First-principles data

Calculations on O at the Σ9 (114)[1-10] symmetric tilt grain boundary in fcc Cu (one solute atom per 1.08 nm²) with RPBE (remark: the same calculation in r2SCAN missed its lab check) yield a segregation energy from an interstitial site in bulk Cu (negative if bound) (most stable site) of -0.57 eV.